Q: What does SOGGA give for a neutral Pt-on-Ni antisite defect (PtNi) in Cu5NiPt2 in Pbam, No. 55 (32 atoms/cell)?
A: The density of electronic states g(E) within roughly 0.4 eV on either side of the Fermi level is 0.764 states/eV per atom.

Task: estimate the DFT (r2SCAN) result for Ni2PdSn in P4/mmm, No. 123.
Answer: density of electronic states g(E) within roughly 0.4 eV on either side of the Fermi level 0.720 states/eV per atom

Task: estimate the hybrid DFT (HSE06) result for Mo at the Hf position (MoHf) (site 3 of 5) in C3Hf5N3Zr in P3m1, No. 156 (1/15 substitution).
Answer: density of electronic states g(E) within roughly 0.4 eV on either side of the Fermi level 0.177 states/eV per atom

Q: What does r2SCAN+rVV10 give for S at the N position (SN) (site 1 of 5) in C2Cr3Hf4N5 in R3m, No. 160 (x_S = 20%)?
A: The density of electronic states g(E) within roughly 0.4 eV on either side of the Fermi level is 0.398 states/eV per atom, the spin polarization near the Fermi level is 31.33 %, the total spin moment m_s of the cell is 7.702 μ_B and the maximum spin magnetic moment on a single atom is 2.594 μ_B.

Task: estimate the HSE12s result for a neutral Ti-on-Al antisite in TiCoAl in Cmcm (36-atom cell).
Answer: density of electronic states g(E) within roughly 0.4 eV on either side of the Fermi level 0.425 states/eV per atom

Q: What does DFT (r2SCAN) give for a neutral Ti vacancy defect (VTi) in AuCTi3 in Pm-3m, No. 221 (40 atoms/cell)?
A: The density of electronic states g(E) within roughly 0.4 eV on either side of the Fermi level is 0.610 states/eV per atom.

Task: estimate the DFT-PBEsol result for BMoNi in P4/nbm, No. 125.
Answer: density of electronic states g(E) within roughly 0.4 eV on either side of the Fermi level 0.731 states/eV per atom

Q: What does DFT-PBEsol give for CoNi3 in I4/mmm, No. 139?
A: The density of electronic states g(E) within roughly 0.4 eV on either side of the Fermi level is 1.318 states/eV per atom, the spin polarization near the Fermi level is -70.50 % and the maximum spin magnetic moment on a single atom is 1.730 μ_B.
In experiments on CoNi3 (Fm-3m), the ordered moment is 1.9 μB (for Co, neutron diffraction).

Task: estimate the HISS+SOC result for Nb at the Ta position (NbTa) in CrB-type tantalum monoboride (x_Nb = 25%).
Answer: density of electronic states g(E) within roughly 0.4 eV on either side of the Fermi level 0.171 states/eV per atom

Q: What does HISS give for CeRhP in I41md?
A: The density of electronic states g(E) within roughly 0.4 eV on either side of the Fermi level is 0.516 states/eV per atom.

Q: What does BEEF-vdW give for Ge at the Si position (GeSi) (site 5 of 10) in Si5Sn in P3m1, No. 156 (1/30 substitution)?
A: The density of electronic states g(E) within roughly 0.4 eV on either side of the Fermi level is 0.101 states/eV per atom.

Task: estimate the TM result for a neutral Si vacancy in MgRh2Si in Cmcm (24-atom cell).
Answer: density of electronic states g(E) within roughly 0.4 eV on either side of the Fermi level 0.595 states/eV per atom